First-principles data

* KPrS2 [R-3m]: HSEsol largest spin moment on one atom 2.022 μB
* Ag₃Sn [P6₃/mmc]: AM05 density of states within about 0.4 eV of the Fermi level 0.266 states/eV per atom
* Hf₂PtS₆ [P-3m1], neutral Va_{Hf}, 36 atoms per supercell: r2SCAN+D3(BJ) mean outward shift of the defect site's first shell of neighbours -0.015 Å, largest shift of a host atom 0.163 Å
* In6Al2P5Sb3 [Pm], neutral P vacancy (site 4 of 5), 32-atom cell, from the pure elements: hybrid DFT (HSE06) (remark: doubtful) defect formation energy 2.45 eV
* TeO₃ [C2/m], sheet, 2 ML: GW (G₀W₀@PBEsol) calculated smallest direct gap 5.892 eV
* CaLa, (110) film, thickness ≈ 10 Å, indexed as {100} in the underlying cubic cell, Ba substituted for the outermost Ca: BEEF-vdW density of states within about 0.2 eV of the Fermi level 1.732 states/eV per atom
* Co₂Ni₃Si₁₀ [I4/mmm], Al_{Si} (site 3 of 3), x_Al = 10%: DFT (r2SCAN) density of states within about 0.4 eV of the Fermi level 0.191 states/eV per atom
* InSn [P-6m2], Cd_{In}, site fraction 1/18: DFT (r2SCAN) (remark: doubtful) density of states within about 0.4 eV of the Fermi level 0.465 states/eV per atom